Calculated properties

We ran WC on trigonal SnSi3 (P3m1) (at a pressure of 1.5 GPa) and found that its near-Fermi-level density of states (DOS, window half-width ≈ 0.4 eV) is 0.164 states/eV per atom.